First-principles data

otherwise clean AlN(10-10), reaction N2H4(g) + H* → N2H3* + H2(g) (exchange with a surface group; the molecule's H atom bonds to the surface group's H atom, and the rest of the molecule stays on the surface) at a surface Al atom, 1.23 nm² cell by HSE06-D3(BJ)//r2SCAN+rVV10 (remark: not checked against measurements; a higher saddle may lie on the way; the barrier may be largely the molecule's release from another site; the saddle covers only a later part of the step; the saddle covers only part of the step; the saddle may be that of another motion) => reverse barrier height measured from the adsorbed product state 0.03 eV
(CH₃)₂NNH₂* → CH₃N(CH₂)NH₂* + H* on acac-precovered Ru(0001) (2.5 acac/nm²), 1.59 nm² cell, acac: acetylacetonate by harmonic transition-state theory on optB88-vdW//rev-vdW-DF2 (remark: the same calculation in rev-vdW-DF2 missed its lab check on clean surfaces' barriers; may be too fast, as any rise to the separated fragments isn't counted) => log10(k_f/s⁻¹) at 200 °C 8.2, log10(k_f/s⁻¹) at 300 °C 9.0, log10(k_f/s⁻¹) at 400 °C 9.6
the gas-phase abstraction Sc(Me-amd)3 + CH3 → Sc(CH3NC(CH3)NCH2)(Me-amd)2 + CH4, Me-amd: N,N'-dimethylacetamidinate by ωB97X-D3(BJ) => Hirshfeld charge q(Sc) in the first product 0.52 e, r_C–H (new bond in product 2) 1.10 Å, Mayer bond order of the second product's new carbon–hydrogen bond 1.00, Hirshfeld charge on C in the second product -0.17 e
adsorbed Hf(CH₃O) on the silicon-terminated (210) surface of HfSi (indexed with b < c < a) by optB88-vdW//rev-vdW-DF2 (remark: the same calculation in rev-vdW-DF2 missed its lab check) => formation energy taking Hf(s), CH₄(g), H₂O(g) and H₂(g) as the reference states 0.02 eV
decomposition of Co(CO)₃(NO)* to Co(CO)₂(NO)* + CO* on CH₃-covered Al/Co-terminated CoAl(110) at 4.4 CH₃/nm², 0.91 nm² surface supercell by RPBE//rev-vdW-DF2 (remark: the layer rearranges into a higher form than its reference, and a lower one may exist; the saddle has no imaginary mode on a rigid slab; further bonds break past the saddle; the top lies below the separated reactants or products) => E_TS − E_IS, with the adsorbed reactant as initial state -0.02 eV
amorphous SiOCN containing 11 atomic percent hydrogen (modeled as Si₄₀O₄₀N₁₈C₁₀H₁₄), reaction Si-C + H2S → Si-SH + H-C of one molecule with one Si-C bond, one representative 1.86 Å bond forming angles of 109°, 110° and 112° at C, with 2 O, 1 N and 1 C substituents on the attacked Si and 2 H and 2 Si on the leaving C by PBE0-D3(BJ) on r2SCAN+rVV10 geometries (remark: barely checked against measurements; the glass is a bond-switching model; probably about 0.2 eV too low, to judge by coupled cluster on molecules) => transition-state energy relative to the gas-phase molecule and pristine glass 2.53 eV, E_act with respect to the molecule's most favorable state next to the bond 3.19 eV
ZnInGaO₄ (space group R3m), W on the Ga site, ordered host, 1×10²⁰ defects per cm³ in charge state +3, excluding free-carrier scattering by r2SCAN + T-matrix and Boltzmann transport (remark: this method missed its lab check on dopants that give free carriers; the defect's scattering is probably a little low; the real, disordered material conducts heat much less well) => average rate of phonon scattering by defects at 2 THz 32 ns⁻¹
amorphous In-Ga oxide (In:Ga = 1:2), Ga atom (bonded to 4 O; 3.52 Å from the defect) at an O vacancy holding two H (charge +2; as one H on metal and a hydroxyl; the missing O was bonded to 2 Ga; nearest metals Ga at 1.8 Å, Ga at 2.0 Å, Ga at 2.7 Å, In at 3.3 Å and In at 3.5 Å) by r2SCAN (remark: not checked against measurements; a learned potential made the glass; without the cell's charged background, about 0.2 eV higher per unit of positive charge; with the core hole its sign may differ) => Ga 1s binding energy shift in the initial-state approximation, relative to the Ga mean in the pristine film 0.46 eV, initial-state Ga 1s core-level binding energy shift relative to the same atom in the defect-free structure 0.11 eV
a Si vacancy with 3 N in place of 3 C beside it near the interface of SiO2 on the polar faces of 4H-SiC, 3.2 Å into the 4H-SiC from interface 1, the Si face, (0001), of 4H-SiC against SiO2 by TASK (remark: one site in one model; the same calculation in HSE06 missed its lab check) => defect level (0/-1) above E_V of 4H-SiC 1.05 eV
the reaction TiI4* → TiI3* + I* on Al-terminated Al3Ti(110) precovered with 3.6 CH3CH(CH2)CH3 per nm², 1.4 nm² cell by rev-vdW-DF2 => d_TS(Ti-I), breaking bond 3.97 Å, ν‡ (magnitude of the imaginary frequency, fixed slab) 11 cm⁻¹, net atomic Bader charges summed over the adsorbate in the transition state -0.55 e, ΔZPE‡ (forward) -0.01 eV
amorphous indium-gallium oxide (1:1 In:Ga), O atom (bonded to 4 In; 3.97 Å from the defect) at interstitial H (charge -1; as H on metal; nearest metals In at 1.8 Å, Ga at 2.9 Å, Ga at 3.0 Å, Ga at 3.2 Å and Ga at 3.3 Å) by HSE06 on r2SCAN geometries (remark: such values missed their lab check; a learned potential made the glass; usually not the lowest form at this charge) => C_Q(¹⁷O) 0.64 MHz
SiO2 on Si3N4, N atom (bonded to 2 Si at 1.72 to 1.77 Å and 1 Sb at 2.18 Å; bonded to the added Sb; 5.1 Å into the amorphous Si3N4 from the other interface) at a Si dangling bond (backed by three N) with Sb in place of the Si (charge 0; 6.6 Å into the amorphous Si3N4 from the interface) in a stack by HSE06 ΔSCF (remark: atoms' shifts narrowly missed their lab check; one small model of the interface) => N 1s core-level shift relative to the same atom in the defect-free structure -0.55 eV
rutile SnO2 (space group P42/mnm), interstitial Mg, charge +2 by PBEsol (partly with r2SCAN force constants) + T-matrix (remark: not checked against measurements; the defect's scattering is probably a little low; a charged defect's resonance can depend on the cell's size) => frequency of the lowest phonon-scattering resonance, sharp or broad, determined from scattering phase shifts 2.8 THz
an extra Co atom in amorphous Ga2O3, mean over cells' lowest sites by r2SCAN+rVV10 on r2SCAN geometries (remark: not checked against measurements; a learned potential made the glass) => (+3/+2) defect level above the top of the valence band 0.63 eV
GaSb (space group F4̄3m), H interstitial at the Sb-core 30° Shockley partial dislocation, Burgers vector 1/6⟨112⟩, line along ⟨110⟩, glide plane (111), core structure: glide set, with its core atoms paired along the line, one defect per 17.3 Å of line by HSE06 on r2SCAN geometries (remark: the same calculation in r2SCAN missed its lab check in Si; includes the potential of a charged line, which depends on the cell; an electronic state is unsure) => binding energy to the dislocation (positive = attractive) at a Fermi level 0.1 eV above the VBM 0.36 eV, binding energy to the dislocation (positive = attractive) at a Fermi level 0.65 eV above the VBM 1.15 eV
polar orthorhombic (Pca21) HfO2 with Se on 1.56% of the anion sites, stress-free, Hf32O63Se cell, uniform polarization reversal with oxygen crossing the cation planes, through Pbcm by r2SCAN+rVV10 => volume per cation site (TS) 32.81 Å^3, calculated band-gap energy (at the transition state) 3.71 eV
ZrSiO₄ (space group I4₁/amd), P on the Si site complexed with a Zr vacancy defect, charge 0, spin 1/2, about C1 symmetry, nucleus: O with 1 Si at 1.61 Å and 2 Zr at 2.15 to 2.28 Å, 2.75 Å from the atom with the most spin by PBEsol on HSE06 geometries (remark: this charge is never the stable one) => ¹⁷O Fermi contact term -0.72 MHz, ¹⁷O anisotropic hfi parameter (A∥ − a)/2 -6.75 MHz, ¹⁷O quadrupole coupling constant -2.12 MHz, spin density integrated over the atom's Voronoi cell 0.040 electrons
reaction HI* → H* + I* on Ni/Si-terminated NiSi(111) precovered with 6.0 I per nm², 1.16 nm² surface supercell by harmonic transition-state theory on optB88-vdW//rev-vdW-DF2 (remark: the same calculation in rev-vdW-DF2 missed its lab check on clean surfaces' barriers; an adsorbed state may be short-lived) => log10(k_f/s⁻¹) at 200 °C 4.1, log10(k_f/s⁻¹) at 300 °C 5.6, log10(k_f/s⁻¹) at 400 °C 6.6
cleavage of CHNH* into CNH* + H* on a D0₂₃ ZrAl₃(110) slab terminated by Al by r2SCAN+rVV10//rev-vdW-DF2 (remark: the same calculation in rev-vdW-DF2 missed its lab check; a much lower path may exist) => E_TS − E_IS, with the adsorbed reactant as initial state 1.50 eV
H-terminated Si₀.₅Ge₀.₅(100)-(2×1) with one H per dimer atom, etch step (*Si)2SiH2 → the surface without it + SiH2(g) (SiH2 leaving; once the site has reacted with 1 H2), reacting Si initially bonded to two H (1.49, 1.49 Å) and two Si (2.35, 2.35 Å), breaking the 2.35 Å bond, cell area 1.22 nm² by rev-vdW-DF2//r2SCAN+rVV10 (remark: r2SCAN+rVV10 missed its lab check on barriers; no saddle was found; one random arrangement of the alloy) => activation energy barrier 4.37 eV
amorphous In-Ga-Zn oxide (In:Ga:Zn = 3:2:1), O atom (bonded to 3 In and 1 Ga; 3.13 Å from the defect) at interstitial H (charge -1; as H on metal; nearest metals In at 1.8 Å, Ga at 2.0 Å, Zn at 2.0 Å, Ga at 2.8 Å and Ga at 3.1 Å) by HSE06 on r2SCAN geometries (remark: such values missed their lab check; a learned potential made the glass; usually not the lowest form at this charge) => C_Q(¹⁷O) -1.68 MHz
single F-for-O substitution in an amorphous oxide with cation composition In:Ga:Zn = 1:1:2 by HSE06 (relaxed in HSE06) (remark: a learned potential made the glass; not checked against measurements; some of its traps are shallow in r2SCAN, and may ionise in a larger cell) => standard deviation among sites of the thermodynamic charge transition level (+1/-1) 0.28 eV
dissociation of adsorbed HCOOH into adsorbed CHOH and O on the Ir(111) surface precovered with 1.9 MeCp ligands per nm², 1.61 nm² surface supercell by r2SCAN+rVV10//rev-vdW-DF2 (remark: the same calculation in rev-vdW-DF2 missed its lab check on clean surfaces' barriers; any barrier to entering the layer is left out) => transition-state energy relative to the gas-phase reactant -0.08 eV
amorphous gallium-zinc oxide (1:2 Ga:Zn), O atom (bonded to 1 Ga and 3 Zn; 2.91 Å from the defect) at interstitial H (charge -1; as a hydroxyl; nearest metals Zn at 2.2 Å, Zn at 2.4 Å, Zn at 2.5 Å, Zn at 2.6 Å and Zn at 2.7 Å) by r2SCAN (remark: such values missed their lab check; a learned potential made the glass; metals trap two of the electrons, and in HSE06 such forms are almost never as stable as charge +1; includes a lasting rearrangement of the glass) => C_Q(¹⁷O) -2.67 MHz, quadrupolar asymmetry 0.72